| Formula | Space group | Case | Method | Remark | Relaxed ΔW<sub>sep</sub> per Zr atom (bulk-to-surface E<sub>seg</sub>, negative if embrittling) [eV] | Relative change in relaxed work of separation with respect to the pure crystal [%] |
|---|---|---|---|---|---|---|
| Co | P63/mmc | cleavage through a sheet of Zr on Co sites in the (0001) plane, 4.78 Zr per nm² or 1 per 4 primitive cells of the plane, neutral cell, cut between atomic planes 1.98 Å apart | RPBE on rescaled PBEsol geometries | the same calculation in PBEsol missed its lab check | -0.94 | -18.0 |